DFT results

Within r²SCAN, Ca2NiO3F (P4/nmm, No. 129) is found to have a bulk modulus of 131 GPa. V5CrRu4 (P4/mmm) was studied in MACE-MPA-0 (machine-learned potential), where its bulk modulus equals 237 GPa. Within MACE-MPA-0 (machine-learned potential), Fe4CoAl2 (R-3m, No. 166) is found to have a bulk modulus of 151 GPa. WCo2 (C2/m, No. 12) (at the lattice parameters of TaCo2) was studied in PET-OMat-S (machine-learned potential), where its bulk modulus equals 209 GPa. Within GGA-PBEsol, Ca5CrNi2O8 (P4/mmm, No. 123) is found to have a bulk modulus of 135 GPa. Within r²SCAN, LiAgAlGaS4 (I-4, No. 82) is found to have a bulk modulus of 58 GPa. CoPt5Si3 (I-4m2, No. 119) was studied in r²SCAN, where its bulk modulus equals 229 GPa. Within MACE-MPA-0 (machine-learned potential), Sc3Pt2Ag (P4/mmm, No. 123) is found to have a bulk modulus of 102 GPa.